First-principles data

DFT (r2SCAN) predicts that Ti incorporated on the Sc sublattice (12-fold site) in Sc6ZnTe2 [No. 189] (1 in 18) has a substitutional energy of 0.38 eV. DFT (r2SCAN) gives the (11-20) surface plane of AcTlSe2 [No. 166] (6.8 Å film) a theoretical direct band gap of 1.189 eV. DFT-PBEsol predicts that Hf4AlP [No. 124] (remark: without LO-TO splitting) has a highest Γ-point phonon frequency of 410 1/cm. hybrid DFT (HSE06) predicts that a neutral Tl vacancy (site 1 of 2) in Tl2ZnI4 [P21] (28-atom cell, from the pure elements) (remark: doubtful: it includes the strain energy of another functional's geometry) has a formation energy E_f of 2.61 eV. PET-OMat-S (machine-learned potential) gives fluorite-type CoSi2 [Fm-3m] an isotropic shear modulus μ (Hill approximation) of 79.52 GPa, an E_VRH of 207.7 GPa, a c11 of 253.9 GPa, a c12 of 140.2 GPa, a c44 of 99.59 GPa and an isotropic Poisson ratio (VRH) of 0.306. Experiment gives it a Young's modulus of 160 GPa, a C11 of 225 GPa (single crystal, 298 K, ultrasonic), a C12 of 138 GPa (single crystal, 298 K, ultrasonic) and a C44 of 84 GPa (single crystal, 298 K, ultrasonic). optPBE-vdW predicts that the (110) surface plane of MgZr3Pt2PdAl2 [No. 38] (6.9 Å film) has a work function of 3.83 eV. DFT-PBEsol predicts that Sn incorporated on the P sublattice in BaAuP [No. 194] (12.5% Sn) has a N(E) within ~0.4 eV of EF of 0.245 states/eV per atom. DFT (LDA) gives NiCu6Zn [P4/mmm] a N(E) within ~0.4 eV of EF of 0.357 states/eV per atom.